First-principles data

When K2PbGeO4 [Pmn21] is calculated with r²SCAN, the mean Bader charge (K) is 0.84 e, the mean Bader charge (Pb) is 1.28 e, the mean Bader charge (Ge) is 2.39 e and the mean Bader charge (O) is -1.34 e.
We ran r²SCAN+U on ZnCoCm2O6 [R-3] and found that its mean Bader charge (Zn) is 1.40 e, its mean Bader charge (Co) is 1.66 e, its mean Bader charge (Cm) is 2.13 e and its mean Bader charge (O) is -1.22 e.